Simulation summary

crystal & functional & remark & activation barrier with respect to the separately adsorbed reactants [eV] \\
\hline
the reaction CH3C(C)C(C)CH3* + O* → CH3C(C)C(C)CH2* + OH* on Ru(10-11) & RPBE//rev-vdW-DF2 & - & 1.23 \\
step ZnF(ad) + H(ad) → HF(ad) + Zn(ad) on the Rh (111) facet & r2SCAN+rVV10//rev-vdW-DF2 & the same calculation in rev-vdW-DF2 missed its lab check; the saddle is only one stage's, and another may be higher; DFT didn't follow the whole path; the slab's lower magnetic state isn't used; the top lies below the separated reactants or products & 1.01 \\
reaction Mo(N(CH3)2)4* + O* → Mo(CH3NCH2)(N(CH3)2)3* + OH* on Mo(110) & RPBE//rev-vdW-DF2 & - & 1.34 \\
reaction NH3* + Cl* → NH2* + HCl* on the Al/Ir-terminated IrAl(110) surface & optB88-vdW//rev-vdW-DF2 & the same calculation in rev-vdW-DF2 missed its lab check; a lower minimum lies just before the saddle & 1.35 \\